DFT results

| Crystal | Space group | Method | ΔHf [eV atom⁻¹] |
|---|---|---|---|
| RhCu | R-3m | DFT (PBE) | 0.07 |
| lithium indium ditelluride | P3m1, No. 156 | MACE-MPA-0 (machine-learned potential) | -0.60 |